DFT results

Task: estimate the r²SCAN+D3(BJ) result for a neutral missing Ga atom (site 3 of 3) in Ga$_3$Al$_3$NAs$_5$ [Pm, no. 6] (vs. pure elements, 24 atoms/cell).
Answer: formation energy 3.62 eV

Q: What does DFT (PBEsol) give for the (11-20) surface of Sr2CuSi [R3m] (10.4 Å film)?
A: The density of states within about 0.2 eV of the Fermi level is 0.752 states/eV per atom.

Task: estimate the DFT (PBEsol) result for Ra$_2$YMoO$_6$ [Fm$\bar{3}$m, no. 225].
Answer: Poisson's ratio (Hill average) 0.268, longitudinal speed of sound in a polycrystal 5.622 km/s, transverse speed of sound in a polycrystal 3.165 km/s and elastic Debye temperature 426.1 K

Q: What does r2SCAN meta-GGA give for a neutral missing N atom (site 4 of 6) in TiNb$_2$V$_3$N$_6$ [P1, no. 1] (vs. pure elements, 36 atoms/cell) (remark: doubtful: it includes the strain energy of another functional's geometry)?
A: The formation energy is 1.85 eV.

Task: estimate the PET-OMat-S (machine-learned potential) result for HfZr3Ir4Sb4 [P-42m].
Answer: formation energy -0.70 eV per atom

Task: estimate the HSE06 hybrid DFT result for AgCu2 [P3112].
Answer: calculated band gap 0.00 eV

Task: estimate the r2SCAN meta-GGA result for a (0001) slab of Ti$_2$W$_3$ [R$\bar{3}$m, no. 166] (9.1 Å thick film).
Answer: surface energy 2.80 J/m²

Task: estimate the DFT (PBEsol) result for a neutral Ta-on-Mo antisite (next to 6 Se) in Ta2Mo2Se5Te3 [P3m1] (36-atom cell, from the pure elements) (remark: doubtful: it includes the strain energy of another functional's geometry).
Answer: formation energy -0.69 eV

Q: What does HSE06 hybrid DFT give for a (110) slab of Nb$_8$Ni [I4/mmm, no. 139] (20.3 Å thick film) (remark: doubtful: it includes the strain energy of another functional's geometry)?
A: The surface energy is 2.59 J/m².

Task: estimate the DFT (PBEsol) result for neutral Al on the In site in In$_2$Al$_2$P$_3$As [Fmm2, no. 42] (vs. pure elements, 32 atoms/cell).
Answer: formation energy -0.65 eV

Q: What does r²SCAN+D3(BJ)-ATM+SOC give for a neutral Sn-on-Ge antisite (site 1 of 2) in La8Ge5Sn [I-4] (28-atom cell, from the pure elements) (remark: doubtful: it includes the strain energy of another functional's geometry)?
A: The formation energy is 0.18 eV.

Task: estimate the LDA+SOC result for the (001) surface of VO [P4/nmm] (8.9 Å film) (remark: doubtful: it includes the strain energy of another functional's geometry).
Answer: surface energy 0.82 J/m²

Q: What does r2SCAN meta-GGA give for the (110) surface of MgHfZrPd [P4mm] (9.2 Å film)?
A: The density of states within about 0.2 eV of the Fermi level is 0.765 states/eV per atom.

Q: What does MN12-SX give for a neutral S-on-Se antisite (next to 4 Cd) in Cd2Zn6S5Se3 [P3m1] (48-atom cell)?
A: The calculated widest gap near the Fermi level is 2.007 eV and the calculated gap between filled and empty levels is 2.007 eV.

Task: estimate the r²SCAN+SOC result for PtCu [Pmc2$_1$, no. 26].
Answer: density of states within about 0.4 eV of the Fermi level 0.680 states/eV per atom

Q: What does DFT (PBEsol) give for a neutral missing As atom (site 2 of 4) in Ga$_7$P$_3$As$_4$ [R3m, no. 160] (42-atom host supercell)?
A: The calculated gap between filled and empty levels is 0.000 eV.